DFT results

We ran DD-r²SCANH on a K atom occupying a Rb lattice site in RbCaH2F in #123 (1 out of 6) and found that its theoretical widest gap near the Fermi level is 5.961 eV and its theoretical gap between filled and empty levels is 5.961 eV.